Simulation summary

At the r²SCAN+rVV10 level, Ca2MnRe3O16 [Cm] shows an excess enthalpy over a mechanical mixture of P$\bar{3}$m1 CaMn$_2$O$_8$ and P$\bar{3}$m1 CaRe$_2$O$_8$ of 1.211 meV per atom.